[PBEsol on HSE06 geometries] low quartz (O2Si), phosphorus–magnesium complex (P_Si–Mg_Si), charge 0, spin 1/2, about C1 symmetry, nucleus: Mg with 4 O at 1.83 to 1.99 Å, part of the defect, 1.99 Å from the atom with the most spin (remark: HSE06, which gave the structure, may spread the hole too far): ²⁵Mg quadrupolar coupling constant CQ = -13.5 MHz, spin density integrated over the atom's Voronoi cell = -0.006 electrons
[DD-PBE0 on HSE06 geometries] magnesium oxide (MgO), interstitial hydrogen atom (H_i), charge 0, spin 1/2, about Td symmetry, nucleus: Mg with 6 O at 2.06 to 2.11 Å, 3.51 Å from the atom with the most spin, mean of 12 alike (remark: this charge is never the stable one): ²⁵Mg quadrupolar coupling constant CQ = -2.33 MHz, spin density integrated over the atom's Voronoi cell = 0.002 electrons
[PBEsol on HSE06 geometries] monoclinic HfO2 (P21/c), Mg on Hf's site next to a vacancy of O, charge -1, spin 1/2, on the O site with 3 Hf at a mean 2.08 Å, about C1 symmetry, nucleus: Mg with 6 O at 2.03 to 2.33 Å, part of the defect, 4.15 Å from the atom with the most spin: ²⁵Mg quadrupolar coupling constant CQ = 7.52 MHz, spin density integrated over the atom's Voronoi cell = 0.068 electrons
[DFT-HSE06] beta-N4Si3, magnesium at the silicon position (Mg_Si), charge 0, spin 1, about Cs symmetry, nucleus: Mg with 4 N at 1.91 to 2.02 Å, part of the defect, 1.98 Å from the atom with the most spin (remark: the sign means little, as η is near 1): ²⁵Mg quadrupolar coupling constant CQ = -11.1 MHz, electric field gradient asymmetry parameter = 0.94
[r²SCAN on HSE06 geometries] cassiterite (O2Sn), magnesium at the tin position (Mg_Sn), charge -1, spin 1/2, about Cs symmetry, nucleus: Mg with 6 O at 2.02 to 2.20 Å, part of the defect, 2.2 Å from the atom with the most spin: ²⁵Mg quadrupolar coupling constant CQ = 4.26 MHz, spin density integrated over the atom's Voronoi cell = -0.005 electrons
[DFT-HSE06] indium gallium zinc oxide (InGaZnO4) (P2/m, no. 10), fluorine–magnesium complex (F_i–Mg_Zn), Ga and Zn ordered in rows, charge 0, spin 1/2, about C1 symmetry, nucleus: Mg with 1 F at 1.88 Å and 5 O at 1.96 to 2.18 Å, part of the defect, 2.18 Å from the atom with the most spin (remark: a lower, rearranged state exists): ²⁵Mg quadrupolar coupling constant CQ = -10.9 MHz, electric field gradient asymmetry parameter = 0.72, spin density integrated over the atom's Voronoi cell = 0.002 electrons